DFT results

| crystal | system | theory | remark | ground-state Bader charge of Hf [e] | QTAIM charge of Hf in the presence of the core hole, including the hole's charge [e] |
|---|---|---|---|---|---|
| bare monoclinic HfO2(-111) | surface Hf atom (bonded to 6 O, and to S of the adsorbate; 1.3 Å below the adsorbate-free surface's top heavy atom) beside reacted H2S (split into SH (on Hf) and H (on O)), coverage 0.76 per nm² | r²SCAN on r²SCAN+rVV10 geometries | other products may be lower | 2.58 | 2.67 |